Q: What does DFT-HSE06 give for a pair made of a Ca-for-Zr substitution and an O vacancy defect in monoclinic ZrO2 (space group P2_1/c, #14)?
A: The pairing energy (Ca_Zr^-2 + v_O^+2 → (Ca_Zr-v_O)^0, energy cost of separating the pair) is 1.45 eV, the pairing energy (Ca_Zr^-2 + v_O^+1 → (Ca_Zr-v_O)^-1, energy cost of separating the pair) is 0.88 eV and the pairing energy (Ca_Zr^-2 + v_O^0 → (Ca_Zr-v_O)^-2, energy cost of separating the pair) is 0.06 eV.

Task: estimate the DFT-HSE06 result for Sr on Hf's site next to interstitial F in monoclinic HfO2 (space group P21/c) (remark: Sr_Hf–F_i can rearrange into a lower defect; F_i can rearrange into a lower defect).
Answer: pairing energy (Sr_Hf^-2 + F_i^-1 → (Sr_Hf-F_i)^-3, energy cost of separating the pair) 0.36 eV